When the neutral V$_{\mathrm{As}}$ defect in ordered Ga$_{0.5}$Al$_{0.5}$P$_{0.75}$As$_{0.25}$ (space group Pm) (32-atom host supercell, chemical potentials taken from the elemental phases) is calculated with DFT-r2SCAN, the formation energy E$_{f}$ is 3.98 eV.

When the neutral Ar$_{\mathrm{i}}$ defect in Y$_{10}$Ga$_{3}$Bi$_{3}$ (space group P-62m) (32-atom host supercell, chemical potentials taken from the elemental phases) is calculated with BEEF-vdW (remark: doubtful: it includes the strain energy of another functional's geometry), the formation energy E$_{f}$ is 2.74 eV.

We ran PET-OMat-S (machine-learned potential) on the neutral Sb$_{\mathrm{Sr}}$ defect (site 1 of 2) in Sr$_{8}$BiSb$_{5}$ (space group I-4) (28-atom host supercell, chemical potentials taken from the elemental phases) and found that its formation energy E$_{f}$ is 1.84 eV.

We ran r2SCAN-L on the neutral Nb$_{\mathrm{Cr}}$ defect in Nb$_{2}$Cr$_{3}$Al (space group R-3m) (24-atom host supercell, chemical potentials taken from the elemental phases) (remark: doubtful: it includes the strain energy of another functional's geometry) and found that its formation energy E$_{f}$ is 0.63 eV.

We ran MACE-MPA-0 (machine-learned potential) on the neutral V_Rh defect in Ag₂RhCl₆ (space group R3̄) (vs. pure elements, 36 atoms/cell) (remark: doubtful: it includes the strain energy of another functional's geometry) and found that its formation energy E$_{f}$ is 3.10 eV.

When the neutral C$_{\mathrm{i}}$ defect in Fe$_{4}$NiGa$_{2}$ (space group R-3m) (28-atom host supercell, chemical potentials taken from the elemental phases) is calculated with BLYP (remark: doubtful: it includes the strain energy of another functional's geometry), the formation energy E$_{f}$ is 1.73 eV.

When a neutral Ge vacancy (next to 2 C) in Ge2C (space group P21) (24-atom cell, Ge-rich) is calculated with SCAN+rVV10 (remark: doubtful: it includes the strain energy of another functional's geometry), the formation energy E$_{f}$ is 1.60 eV.

We ran DFT-r2SCAN on the neutral V$_{\mathrm{As}}$ defect in In$_{4}$NP$_{2}$As (space group Amm2) (32-atom host supercell, chemical potentials taken from the elemental phases) and found that its formation energy E$_{f}$ is 1.33 eV.

We ran DFT-PBEsol on a neutral H interstitial in SrBeAsH (space group P3m1) (36-atom cell, from the pure elements) and found that its formation energy E$_{f}$ is 1.34 eV.

We ran DFT-r2SCAN on the neutral V$_{\mathrm{H}}$ defect (site 2 of 2) in BaH$_{4}$O$_{2}$Br$_{2}$ (space group C2/c) (36-atom host supercell, chemical potentials taken from the elemental phases) and found that its formation energy E$_{f}$ is 2.68 eV.

We ran MACE-MPA-0 (machine-learned potential) on a neutral Cr-on-Cu antisite in Cu2Cr3AsS8 (space group R-3m) (28-atom cell, from the pure elements) and found that its formation energy E$_{f}$ is -0.09 eV.

We ran DFT-r2SCAN on the neutral V$_{\mathrm{Ni}}$ defect in Nb$_{3}$Ni$_{2}$ (space group I4/mmm) (25-atom supercell, Nb-rich conditions) and found that its formation energy E$_{f}$ is 1.44 eV.

When the neutral V$_{\mathrm{Al}}$ defect (next to 4 N) in Ga$_{3}$Al$_{3}$N$_{5}$P (space group Cm) (36-atom host supercell, chemical potentials taken from the elemental phases) is calculated with SevenNet-0 (machine-learned potential), the formation energy E$_{f}$ is 4.22 eV.

We ran MACE-MPA-0 (machine-learned potential) on the neutral O$_{\mathrm{i}}$ defect in PtPd$_{3}$Al$_{3}$Ge (space group R3) (32-atom host supercell, chemical potentials taken from the elemental phases) and found that its formation energy E$_{f}$ is -0.95 eV.

We ran PET-OMat-S (machine-learned potential) on the neutral Se$_{\mathrm{S}}$ defect (site 2 of 3) in Cd$_{6}$S$_{5}$Se (space group C222) (24-atom host supercell, chemical potentials taken from the elemental phases) and found that its formation energy E$_{f}$ is 0.08 eV.

When the neutral V$_{\mathrm{C}}$ defect in PbC$_{2}$N$_{2}$S$_{2}$ (space group C2/c) (28-atom host supercell, chemical potentials taken from the elemental phases) is calculated with DFT-HSE06, the formation energy E$_{f}$ is 1.66 eV.

When the neutral V$_{\mathrm{Pt}}$ defect in MgPt$_{2}$Si$_{2}$ (space group C2/m) (30-atom host supercell, chemical potentials taken from the elemental phases) is calculated with r2SCAN+SOC (remark: doubtful: it includes the strain energy of another functional's geometry), the formation energy E$_{f}$ is 2.44 eV.

We ran DFT-PBEsol on the neutral V$_{\mathrm{Al}}$ defect (site 4 of 4) in ScHf$_{2}$Al$_{9}$ (space group P4/mmm) (24-atom host supercell, chemical potentials taken from the elemental phases) and found that its formation energy E$_{f}$ is 1.48 eV.

We ran rev-vdW-DF2 on the neutral Se$_{\mathrm{W}}$ defect in TaWSe$_{4}$ (space group P-6m2) (24-atom host supercell, chemical potentials taken from the elemental phases) and found that its formation energy E$_{f}$ is 4.10 eV.

We ran PET-MAD-S 1.6 (machine-learned potential) on the neutral C$_{\mathrm{i}}$ defect in Ca$_{2}$Cu$_{4}$ZnGe$_{3}$ (space group P-4m2) (30-atom host supercell, chemical potentials taken from the elemental phases) and found that its formation energy E$_{f}$ is 3.18 eV.

We ran DFT-r2SCAN on the neutral H$_{\mathrm{i}}$ defect in padmaite (PdBiSe) (24-atom host supercell, chemical potentials taken from the elemental phases) and found that its formation energy E$_{f}$ is 0.75 eV.

We ran BEEF-vdW on the neutral V$_{\mathrm{La}}$ defect (site 1 of 2) in La$_{3}$ZnO$_{6}$ (space group Cmc2$_{1}$) (40-atom host supercell, chemical potentials taken from the elemental phases) (remark: doubtful: it includes the strain energy of another functional's geometry) and found that its formation energy E$_{f}$ is 12.90 eV.

We ran r2SCAN+rVV10 on a neutral Ni vacancy (7-fold site) in ZrNi3Ge2 (space group P63/mmc) (36-atom cell, from the pure elements) and found that its formation energy E$_{f}$ is 0.85 eV.

We ran DFT-PBEsol on the neutral Al$_{\mathrm{Mg}}$ defect in Mg$_{3}$Y$_{3}$Zn$_{2}$Al (space group P31m) (27-atom host supercell, chemical potentials taken from the elemental phases) and found that its formation energy E$_{f}$ is -0.51 eV.